First-principles data

When α-europium(II) metaborate is calculated with HSE06, the theoretical electronic band gap is 2.47 eV.

When PtSe2 [P-3m1] (temperature: 300, mass of: Pt, mass: 106.4) is calculated with Boltzmann equation in r2SCAN+rVV10, with Pt's mass set to 106.4 (remark: without scattering by electrons), the directionally averaged κ$_L$ at 300 K from the r2SCAN phonon BTE with one element's mass altered is 38.18 W/m·K, the maximum directional κ$_L$ at 300 K from the r2SCAN phonon Boltzmann transport equation with one element's mass modified is 55.39 W/m·K, the r2SCAN BTE phonon thermal conductivity κ$_{ph}$ in the direction of poorest heat conduction at 300 K, with one element assigned a different mass is 3.77 W/m·K, the κ$_{lat}$ anisotropy ratio (max/min) at 300 K from the r2SCAN phonon BTE with mass substitution on a single element is 14.68, the κ$_{lat}$ (avg., isotopically pure, 300 K, r2SCAN-BTE, mass of one element modified) is 41.19 W/m·K and the BTE-calculated LTC along the a axis at 300 K using r2SCAN with one element assigned a different mass is 55.39 W/m·K.

We ran r2SCAN+rVV10 on a Sb3 Se6 Y1(0 0 1) slab [P2$_1$/m] and found that its valence band maximum below the vacuum level is 5.54 eV.

We ran r2SCAN+rVV10 on As3 Ba3 O1 Ta1 [Pnma] and found that its volume is 31.6 Å3/atom.

We ran r2SCAN+rVV10 on As2 Ni5 Sn1 [Immm] and found that its magnetic moment per atom is 0.00 Bohr magnetons per atom.

When LaYIn6 [P4/mmm] is calculated with phonons alone in r2SCAN, at 300 K, the conduction-electron mean free path at 300 K calculated with r2SCAN plus any correction for spin-orbit interaction is 8.1 nm and the resistivity due to phonon scattering at 300 K, calculated with the r2SCAN functional and any correction for spin-orbit interaction is 17.00 μΩ·cm.

When chalcopyrite BeSiAs$_2$ [I-42d] is calculated with full matrix elements in PBEsol, on HSE06's bands, the hole mobility calculated with full matrix elements is 650 cm²/Vs.

When orthorhombic Ca2Si [Pnma] is calculated with HSE06+D3, the theoretical electronic band gap is 0.53 eV. In experiments on Ca2Si (Pnma), the band gap is 0.9 eV (298 K).

We ran r2SCAN on a La1 Zn5(20-21) slab [P6/mmm] and found that its E$_{vac}$ − E$_F$ is 3.60 eV.

We ran r2SCAN with independent particles and HSE06's gap on S1 Se4 Zn5 [R3m] and found that its spread in the absorption edge across light polarizations is 0.10 eV and its IPA optical dielectric constant is 5.90.

When Sn1 Ta3 [Pm-3n] is calculated with r2SCAN, the square root of the Fermi-surface average of v_F² is 2.84 10⁵ m/s.

We ran full matrix elements in PBEsol, on HSE06's bands on barium bromoiodide [Pnma] and found that its electron mobility μ$_e$ (full matrix elements) is 23 cm²/Vs and its hole mobility calculated with full matrix elements is 7 cm²/Vs.

When Co1 Gd2 Sn6 [Cmmm] is calculated with r2SCAN, the B$_0$ is 67 GPa.

When Hg1 Ir1 La4 [F-43m] is calculated with r2SCAN, the magnetic moment per atom is 0.00 Bohr magnetons per atom.

When Mg1 S5 Zn4 [P3m1] is calculated with Boltzmann equation in r2SCAN, the κ$_{ph}$ anisotropy ratio (max/min, 300 K, r2SCAN-BTE) is 1.76, the lowest directional κ$_L$ at 300 K (r2SCAN, phonon BTE) is 13.07 W/m·K, the mean relative phonon linewidth at 300 K (BTE, r2SCAN) is 1.66 %, the directionally averaged lattice thermal conductivity κ$_L$ at 300 K from the r2SCAN phonon BTE is 19.66 W/m·K and the r²SCAN κ$_l$,avg at T = 300 K and grain size d = 20 nm is 3.45 W/m·K.

We ran r2SCAN on a Ru1 Sc3 Si3(1 0 1) slab [Pnma] and found that its surface energy is 1.63 J/m^2.

When La4 P3 Se1 [Cmmm] is calculated with r2SCAN, the enthalpy of formation is -1.99 eV/atom.

When Mg4 O5 V1 [I4/m] is calculated with the spin-polarised Bethe-Salpeter equation (on G0W0's levels from HSE06), the E$_{dd}$ (lowest exciton, BSE) is 1.34 eV.

When Pt7Cu [Fm-3m] is calculated with the Boltzmann equation for a metal (on r2SCAN's electron-phonon coupling, with PBEsol's spin-orbit correction), the conduction-electron mean free path at 300 K calculated with r2SCAN plus any correction for spin-orbit interaction is 5.3 nm, the resistivity due to phonon scattering at 300 K, calculated with the r2SCAN functional and any correction for spin-orbit interaction is 14.22 μΩ·cm, the line resistivity at 8 nm linewidth and 300 K (square cross-section, r2SCAN with any spin-orbit coupling correction) is 22.4 μΩ·cm, the electron Drude lifetime τ$_D$ at T = 300 K from r2SCAN, with spin–orbit correction if any is 9.2 fs, the ρ$_{max}$/ρ$_{min}$ over directions (r2SCAN, SOC-corrected where applicable) is 1.00 and the minimum over directions of the phonon-limited resistivity ρ at 300 K (r2SCAN, with SOC correction if any) is 14.22 μΩ·cm.

We ran r2SCAN on Ga1 In3 O6 [Ia-3] and found that its theoretical electronic band gap is 1.77 eV.

We ran r2SCAN on Mg3TaRh4 [Pmmm] and found that its B$_0$ is 147 GPa.

When Fe2 Ho1 Si2 [I4/mmm] is calculated with r2SCAN, the B$_0$ is 132 GPa.

When CoPd2F9 [P321] is calculated with r2SCAN, the maximum atomic magnetic moment μ$_{max}$ is 2.86 Bohr magnetons, the volume magnetization μ$_{0M}$ is 0.15 T, the absolute spin polarisation at the Fermi level is 100 % and the energetic preference for ferromagnetism over the lowest-lying alternative ordering is 17 meV per magnetic atom.

We ran HSE06 on O6 Sr1 Te1 V1 [P312] and found that its theoretical electronic band gap is 3.00 eV.

When the (211) surface of Nb4CrSi3 [I4/mcm] is calculated with r2SCAN, the E$_{vac}$ − E$_F$ is 3.68 eV.

When hexagonal close-packed ruthenium is calculated with linear response in r2SCAN, the λ$_{ep}$ (r2SCAN, with any SOC correction) is 0.47.

We ran r2SCAN on Al1 Ge1 Se3 [P-31m] and found that its high-frequency dielectric constant ε$_∞$ is 7.57.

We ran r2SCAN on a Be1 Cd3 Te4(1 0 3) slab [I-42m] and found that its surface energy is 0.43 J/m^2.

We ran r2SCAN on Ge2 Li1 Sr1 [Pnma] and found that its magnetic moment per atom is 0.00 Bohr magnetons per atom.

When Sc2Br2Cl [C2/m] is calculated with r2SCAN, the enthalpy of formation is -1.76 eV/atom.

When Al1 Cu2 Ga1 S2 Se2 [C2] is calculated with phonons at Γ and the response to a field (r2SCAN), the static dielectric constant used in AMSET is 9.5 and the effective polar-mode energy E$_{po}$ is 39 meV.

When Cd2OS [Pna21] is calculated with HSE06, the theoretical electronic band gap is 1.63 eV.